With DFT (PBEsol), we obtain for CuVF6 [R-3] a bulk modulus of 27 GPa. With HSE06 hybrid DFT, we obtain for In2BiSe [P4/mmm] a bulk modulus of 53 GPa. Calculations on KNa2Cl3 [P-3m1] with DFT (PBEsol) yield a bulk modulus of 23 GPa. With PET-OMat-S (machine-learned potential), we obtain for TiWPd2Si2 [P21/m] a bulk modulus of 189 GPa. Calculations on MgB2S4 [I4/m] with DFT (PBEsol) yield a bulk modulus of 41 GPa. With r2SCAN meta-GGA, we obtain for copper aluminum disulfide [P42/m] a bulk modulus of 14 GPa. As measured, CuAlS2 (chalcopyrite, I-42d) has a bulk modulus of 94 GPa. With EAM (force field), we obtain for TiTa2Mo [P4/mmm] a bulk modulus of 176 GPa. Calculations on Pb4CdS5 [I4] with PET-OMAD-S (machine-learned potential) yield a bulk modulus of 52 GPa. Calculations on TiCoNiCu [Pmmm] with HSEsol yield a bulk modulus of 218 GPa. Calculations on MgMnRh2 [Fm-3m] (lattice parameters set to MgTaRh2 values) with DFT (PBEsol) yield a bulk modulus of 102 GPa. With MACE-MPA-0 (machine-learned potential), we obtain for La6BiSbS6 [Cm] a bulk modulus of 41 GPa. Calculations on VNi7 [P-6m2] with MACE-MPA-0 (machine-learned potential) yield a bulk modulus of 212 GPa.